[GGA-PBEsol] ZnGeN₂ (zinc germanium dinitride) (space group P2₁/c, monoclinic), under biaxial strain of -0.75% in the (001) plane: maximum distance from Zn to its first-shell neighbors = 2.058 angstrom, relative change in the (001) interplanar spacing = 0.548 %
[GGA-PBEsol] ordered Cd₀.₂₅Mg₀.₅Zn₀.₂₅O (space group Amm2, orthorhombic), under biaxial strain of -1.2% in the (001) plane: maximum distance from Zn to its first-shell neighbors = 2.019 angstrom, relative change in the (001) interplanar spacing = 1.202 %
[PBE+D3(BJ)] ordered Cd₀.₅Zn₀.₅PS₃ (space group C2, monoclinic), under biaxial strain of -2% in the (001) plane: maximum distance from Zn to its first-shell neighbors = 2.534 angstrom, relative change in the (001) interplanar spacing = 0.745 %
[GGA-PBE] ordered Pb₃Cd₀.₅Zn₀.₅Se₄ (space group P2/m, monoclinic), under biaxial strain of -3% in the (001) plane: maximum distance from Zn to its first-shell neighbors = 2.578 angstrom, relative change in the (001) interplanar spacing = 2.613 %
[LDA] Mg6CdZnSe8 (space group Cmmm), -1% biaxial strain in the (100) plane: maximum distance from Zn to its first-shell neighbors = 2.661 angstrom, relative change in the (100) interplanar spacing = 0.662 %
[GGA-PBE] Mg₅ZnO₆ (space group C2/m, monoclinic), under biaxial strain of +2% in the (001) plane: maximum distance from Zn to its first-shell neighbors = 2.200 angstrom, relative change in the (001) interplanar spacing = -0.880 %
[GGA-PBE] ordered Cd₀.₂₅Zn₀.₇₅Te (space group Amm2, orthorhombic), uniaxially strained by +2.4% along [001]: maximum distance from Zn to its first-shell neighbors = 2.721 angstrom, avg. transverse strain ε_T = -0.837 %
[GGA-PBEsol] orthorhombic zinc silicon nitride: maximum distance from Zn to its first-shell neighbors = 2.046 angstrom
[GGA-PBE] MgZnW2O8 (space group P2), at 12 GPa: maximum distance from Zn to its first-shell neighbors = 2.143 angstrom, relative change in volume ΔV/V_0 = -7.096 %